Simulation summary

PET-OMat-S+D3(BJ) (machine-learned potential) run on Bi6TeSe5 (P3m1), (0001)-plane biaxial strain: +2%, cell clamped out of plane finished: E_strain = 6.214 meV/atom, ⟨σ_∥⟩ (tension positive) = 1.644 GPa
PBE+U run on Cr3ZnInO8 (P63mc) finished: formation energy per atom = -2.0 eV per atom